Computed values

gallium mononitride (GaN), Ag interstitial, in the lowest form on its migration path by DFT (PBEsol) (remark: a rival form or path lies close; not checked against measurements) => relaxation volume (charge +1, Fermi level at the valence band top) 19.8 Å³, relaxation volume (charge +1, Fermi level at the conduction band bottom) 25.4 Å³
monoclinic zirconium(IV) oxide (P21/c, No. 14), As substitutional on Zr, in its lowest form at each charge by HSE06 hybrid DFT (remark: not checked against measurements) => relaxation volume (charge -1, Fermi level at the valence band top) 5.6 Å³, relaxation volume (charge -1, Fermi level at the conduction band bottom) 6.2 Å³, slope of the formation energy with tensile biaxial strain in the (001) plane (charge -1, Fermi level at the valence band top) -95 meV/%, slope of the formation energy with tensile strain under uniaxial stress along [100] (charge -1, Fermi level at the valence band top) -83 meV/%
B20 cobalt monosilicide (P213, No. 198), antisite Co on the Si sublattice by DFT (PBEsol) (remark: not checked against measurements) => relaxation volume 1.1 Å³, change in the total moment from the defect 4.3 μB, slope of the formation energy with tensile biaxial strain in the (001) plane -20 meV/%, slope of the formation energy with tensile strain under uniaxial stress along [100] -7 meV/%
rhombohedral LaAlO3 (R-3c), interstitial Cu, in the lowest form on its migration path by DFT (PBEsol) (remark: rough, as the host's stress is far from linear; depends on the cell's size; not checked against measurements) => relaxation volume (charge +2, Fermi level at the valence band top) 15.7 Å³, relaxation volume (charge +2, Fermi level at the conduction band bottom) 13.4 Å³
4H-carborundum (P63mc, No. 186), Ag interstitial, in the lowest form on its migration path by DFT (PBEsol) (remark: a rival form or path lies close; not checked against measurements) => relaxation volume (charge +1, Fermi level at the valence band top) 18.5 Å³, relaxation volume (charge +1, Fermi level at the conduction band bottom) 18.7 Å³
carbon (C) (Fd-3m, No. 227), Si-vacancy complex, in the lowest form on its migration path by HSE06 hybrid DFT (remark: the same calculation in r2SCAN missed its lab check) => relaxation volume (charge -2, Fermi level at the valence band top) 3.1 Å³, relaxation volume (charge -2, Fermi level at the conduction band bottom) 1.4 Å³
β-trisilicon tetranitride, As substitutional on Si, in its lowest form at each charge by HSE06 hybrid DFT (remark: not checked against measurements) => relaxation volume (charge -3, Fermi level at the valence band top) 9.3 Å³, relaxation volume (charge -3, Fermi level at the conduction band bottom) 2.7 Å³, slope of the formation energy with tensile biaxial strain in the (001) plane (charge -3, Fermi level at the valence band top) -235 meV/%, slope of the formation energy with tensile strain under uniaxial stress along [100] (charge -3, Fermi level at the valence band top, minimum over orientations) -137 meV/%, slope of the formation energy with tensile strain under uniaxial stress along [100] (charge -3, Fermi level at the valence band top, maximum over orientations) -23 meV/%
α-aluminum(III) oxide (R-3c, No. 167), N interstitial, in its lowest form at each charge by DD-r2SCAN (remark: not checked against measurements) => relaxation volume (charge -1, Fermi level at the valence band top) 9.5 Å³, relaxation volume (charge -1, Fermi level at the conduction band bottom) 1.4 Å³, slope of the formation energy with tensile biaxial strain in the (001) plane (charge -1, Fermi level at the valence band top) -351 meV/%, slope of the formation energy with tensile strain under uniaxial stress along [100] (charge -1, Fermi level at the valence band top, minimum over orientations) -177 meV/%, slope of the formation energy with tensile strain under uniaxial stress along [100] (charge -1, Fermi level at the valence band top, maximum over orientations) -81 meV/%
rock-salt titanium(IV) carbide, S substitutional on Ti by DFT (PBEsol) (remark: not checked against measurements) => relaxation volume 2.0 Å³, slope of the formation energy with tensile biaxial strain in the (001) plane -52 meV/%, slope of the formation energy with tensile strain under uniaxial stress along [100] -21 meV/%
α-Ti (P63/mmc), Pd on Ti's site by r2SCAN meta-GGA (remark: the same calculation in PBEsol missed its lab check) => relaxation volume -4.2 Å³, slope of the formation energy with tensile biaxial strain in the (001) plane 40 meV/%, slope of the formation energy with tensile strain under uniaxial stress along [100] 13 meV/%
elemental silicon (Si), N interstitial, in its lowest form at each charge by r2SCAN meta-GGA => relaxation volume (charge +1, Fermi level at the valence band top) 6.2 Å³, relaxation volume (charge +1, Fermi level at the conduction band bottom) 3.4 Å³, slope of the formation energy with tensile biaxial strain in the (001) plane (charge +1, Fermi level at the valence band top, minimum over orientations) -133 meV/%, slope of the formation energy with tensile biaxial strain in the (001) plane (charge +1, Fermi level at the valence band top, maximum over orientations) 122 meV/%, slope of the formation energy with tensile strain under uniaxial stress along [110] (charge +1, Fermi level at the valence band top, minimum over orientations) -62 meV/%, slope of the formation energy with tensile strain under uniaxial stress along [110] (charge +1, Fermi level at the valence band top, maximum over orientations) 133 meV/%
PtAl2 (Fm-3m), F trapped at a vacancy of Al, F next to 2 Al, one Pt atom moved from its own site to a site of Al by r2SCAN meta-GGA (remark: rough, from a coarse k-mesh) => relaxation volume -1.2 Å³